Calculations on In₅AlP₅Sb (space group P3m1) with r2SCAN yield an energy of formation of -0.35 eV/atom.